Simulation summary

Formula, Space group, Functional, Remark, Result
AlGa4ScP6, P3m1, PBEsol, doubtful: the cell is unstable against strain in DFT, elastic constant C11 129.3 GPa; elastic constant C12 62.35 GPa; elastic constant C13 44.92 GPa; elastic constant C33 162.0 GPa; elastic constant C44 -57.55 GPa
Rh3TaTi4, P4/mmm, PBEsol, doubtful: the cell is unstable against strain in DFT, elastic constant C11 203.2 GPa; elastic constant C12 233.7 GPa; elastic constant C13 149.0 GPa; elastic constant C33 267.9 GPa; elastic constant C44 71.14 GPa
Al2NbMo, P4/mmm, PET-OMat-S (machine-learned potential), doubtful: the cell is unstable against strain in DFT, elastic constant C11 158.8 GPa; elastic constant C12 219.0 GPa; elastic constant C13 110.8 GPa; elastic constant C33 237.4 GPa; elastic constant C44 87.22 GPa
Ti2CuNi3Al2, P-4m2, EAM (force field), -, elastic constant C11 167.3 GPa; elastic constant C12 34.63 GPa; elastic constant C13 101.5 GPa; elastic constant C33 98.42 GPa; elastic constant C44 65.79 GPa
Ge2N2S, I4/mmm, PBEsol, doubtful: the cell is unstable against strain in DFT, elastic constant C11 120.6 GPa; elastic constant C12 217.5 GPa; elastic constant C13 35.70 GPa; elastic constant C33 310.8 GPa; elastic constant C44 25.92 GPa
AlCuPt2, P4mm, PET-MAD-S 1.6 (machine-learned potential), doubtful: the cell is unstable against strain in DFT, elastic constant C11 105.7 GPa; elastic constant C12 173.8 GPa; elastic constant C13 152.0 GPa; elastic constant C33 253.2 GPa; elastic constant C44 59.96 GPa
VAgBaKSe4, I-4, PET-OMat-S (machine-learned potential), doubtful: the cell is unstable against strain in DFT, elastic constant C11 48.16 GPa; elastic constant C12 23.85 GPa; elastic constant C13 17.61 GPa; elastic constant C33 43.00 GPa; elastic constant C44 5.86 GPa
NbVAl2, I4/mmm, PBEsol, doubtful: the cell is unstable against strain in DFT, elastic constant C11 166.4 GPa; elastic constant C12 189.8 GPa; elastic constant C13 107.2 GPa; elastic constant C33 236.5 GPa; elastic constant C44 115.5 GPa
CaCoF6, R-3m, PET-OMat-S (machine-learned potential), doubtful: the cell is unstable against strain in DFT, elastic constant C11 25.05 GPa; elastic constant C12 78.28 GPa; elastic constant C13 52.65 GPa; elastic constant C33 148.8 GPa; elastic constant C44 13.73 GPa
Sr2HgP2, I4/mmm, PBEsol, -, elastic constant C11 75.39 GPa; elastic constant C12 28.38 GPa; elastic constant C13 6.81 GPa; elastic constant C33 96.81 GPa; elastic constant C44 -1.23 GPa
PbGeP2, I-42d, PET-OMAD-S (machine-learned potential), doubtful: the cell is unstable against strain in DFT, elastic constant C11 104.3 GPa; elastic constant C12 63.14 GPa; elastic constant C13 37.66 GPa; elastic constant C33 31.47 GPa; elastic constant C44 12.12 GPa
VRbI3, P63/mmc, MACE-MPA-0 (machine-learned potential), not the ground state, elastic constant C11 22.07 GPa; elastic constant C12 10.64 GPa; elastic constant C13 5.29 GPa; elastic constant C33 28.40 GPa; elastic constant C44 -0.84 GPa
RuRh3Pt4, P4/mmm, PBEsol, doubtful: the cell is unstable against strain in DFT, elastic constant C11 283.3 GPa; elastic constant C12 337.9 GPa; elastic constant C13 190.2 GPa; elastic constant C33 567.5 GPa; elastic constant C44 175.5 GPa
ZrPtCuAl, F-43m, EAM (force field), -, elastic constant C11 114.5 GPa; elastic constant C12 119.7 GPa; elastic constant C44 42.84 GPa
NiBaF6, R-3, CHGNet 0.3.0+D3(BJ) (machine-learned potential), -, elastic constant C11 40.75 GPa; elastic constant C12 37.49 GPa; elastic constant C13 24.54 GPa; elastic constant C33 53.31 GPa; elastic constant C44 -1.37 GPa
Pt3C, R-3c, MACE-MPA-0 (machine-learned potential), -, elastic constant C11 218.3 GPa; elastic constant C12 220.8 GPa; elastic constant C13 211.3 GPa; elastic constant C33 271.2 GPa; elastic constant C44 71.19 GPa; highest zone-centre vibration of the computed cell 400.6 cm⁻¹
Ni2VSi2, I4/mmm, MACE-MPA-0 (machine-learned potential), -, elastic constant C11 100.6 GPa; elastic constant C12 147.1 GPa; elastic constant C13 106.1 GPa; elastic constant C33 269.5 GPa; elastic constant C44 55.55 GPa
SrCdF4, I41/a, PBEsol, -, elastic constant C11 118.0 GPa; elastic constant C12 41.33 GPa; elastic constant C13 23.49 GPa; elastic constant C33 79.56 GPa; elastic constant C44 19.31 GPa
GaBiAg2S4, I-4, HSE06, doubtful: the cell is unstable against strain in DFT, elastic constant C11 62.36 GPa; elastic constant C12 46.74 GPa; elastic constant C13 48.24 GPa; elastic constant C33 68.60 GPa; elastic constant C44 -7.31 GPa
AlGa4LuP6, P3m1, PET-OMat-S (machine-learned potential), -, elastic constant C11 112.3 GPa; elastic constant C12 55.63 GPa; elastic constant C13 37.22 GPa; elastic constant C33 151.2 GPa; elastic constant C44 -73.73 GPa
WAgGa2, P4/mmm, PBEsol, doubtful: the cell is unstable against strain in DFT, elastic constant C11 230.8 GPa; elastic constant C12 81.03 GPa; elastic constant C13 140.2 GPa; elastic constant C33 263.9 GPa; elastic constant C44 61.20 GPa
Be4NaAs3, P4/mmm, PET-MAD-S 1.6 (machine-learned potential), -, elastic constant C11 151.8 GPa; elastic constant C12 -1.22 GPa; elastic constant C13 19.88 GPa; elastic constant C33 112.3 GPa; elastic constant C44 -2.90 GPa
SiPtO4, I41md, PBEsol, doubtful: the cell is unstable against strain in DFT, elastic constant C11 524.0 GPa; elastic constant C12 56.18 GPa; elastic constant C13 164.6 GPa; elastic constant C33 683.3 GPa; elastic constant C44 140.8 GPa
Ag2Zr2Ca, I4/mmm, PET-OMAD-S (machine-learned potential), -, elastic constant C11 52.21 GPa; elastic constant C12 86.69 GPa; elastic constant C13 60.71 GPa; elastic constant C33 114.8 GPa; elastic constant C44 19.53 GPa
RhV, Pm-3m, PBEsol, doubtful: the cell is unstable against strain in DFT, elastic constant C11 157.3 GPa; elastic constant C12 267.0 GPa; elastic constant C44 97.95 GPa
SnCaN2, I-42d, PBEsol, doubtful: the cell is unstable against strain in DFT, elastic constant C11 238.6 GPa; elastic constant C12 69.01 GPa; elastic constant C13 80.83 GPa; elastic constant C33 68.29 GPa; elastic constant C44 58.30 GPa
Co4Al3Si4, I-43m, PBEsol, doubtful: the cell is unstable against strain in DFT, elastic constant C11 97.78 GPa; elastic constant C12 168.9 GPa; elastic constant C44 -60.06 GPa
Ag2Zn6B, Fm-3m, PET-MAD-S 1.6 (machine-learned potential), doubtful: the cell is unstable against strain in DFT, elastic constant C11 159.4 GPa; elastic constant C12 57.33 GPa; elastic constant C44 -6.99 GPa
SbInS3, R3c, MACE-MPA-0 (machine-learned potential), -, elastic constant C11 45.77 GPa; elastic constant C12 34.91 GPa; elastic constant C13 14.14 GPa; elastic constant C33 42.00 GPa; elastic constant C44 4.44 GPa
ZnSrNBr, R-3m, PET-MAD-S 1.6+D3(BJ) (machine-learned potential), -, elastic constant C11 87.33 GPa; elastic constant C12 81.35 GPa; elastic constant C13 36.98 GPa; elastic constant C33 136.2 GPa; elastic constant C44 14.37 GPa
Au3B2, R-3c, PET-OMAD-S (machine-learned potential), -, elastic constant C11 132.5 GPa; elastic constant C12 203.1 GPa; elastic constant C13 172.9 GPa; elastic constant C33 220.6 GPa; elastic constant C44 -423.5 GPa
NbHf2LuO8, I-4, PBEsol, -, elastic constant C11 354.0 GPa; elastic constant C12 117.2 GPa; elastic constant C13 91.61 GPa; elastic constant C33 300.5 GPa; elastic constant C44 31.69 GPa